Calculated properties

Q: What does r²SCAN give for an In atom (with a share of the trapped electrons; neighbours O at 2.13, 2.20, 2.25 and 2.26 Å; nearest metal Zn at 2.61 Å; 2.6 Å from the defect) at interstitial H (charge -1; as a hydroxyl; nearest metals Zn at 2.3 Å, Ga at 2.3 Å, In at 2.6 Å, In at 2.8 Å and In at 2.8 Å) in amorphous InGaZnO4 of low density (4.75 g/cm³) (remark: not checked against measurements; a learned potential made the glass; it may ionize in a larger cell; metals trap two of the electrons, and in HSE06 such forms are almost never as stable as charge +1; includes a lasting rearrangement of the glass; without the cell's charged background, about 0.2 eV higher per unit of positive charge; with the core hole its sign may differ)?
A: The initial-state contribution to the In 1s binding energy shift from the average over In atoms in the defect-free film is -0.21 eV and the initial-state In 1s core-level binding energy shift relative to the same atom in the defect-free structure is -0.44 eV.